Calculated properties

interstitial H at the Σ3 (112)[1-10] symmetric tilt grain boundary in diamond-cubic Si, in charge state +1, with 1.45 nm² of boundary area per solute atom by HSE06 (remark: not checked against measurements; no finite-size charge correction) -> solute trapping energy at the most stable trap site relative to an interstitial site in bulk Si, negative if trapped -0.41 eV